- CuInP2S6-type monolayer of CuGaP2S6 at the transition state of uniform polarization reversal, the polar form is taken with its dipole pointing up, doped by two symmetric gates, carriers at 300 K, atoms held fixed: DFT-LDA (remark: not checked against measurements) electronic free energy relative to its polar form with 10×10¹³ holes per cm² -2.29 meV per 10-atom cell, electronic free energy relative to its polar form with 3×10¹³ holes per cm² 109.64 meV per 10-atom cell, electronic free energy relative to its polar form with 1×10¹³ holes per cm² 146.30 meV per 10-atom cell, electronic free energy relative to its polar form with no carriers 165.48 meV per 10-atom cell, electronic free energy relative to its polar form with 1×10¹³ electrons per cm² 162.09 meV per 10-atom cell, electronic free energy relative to its polar form with 3×10¹³ electrons per cm² 153.68 meV per 10-atom cell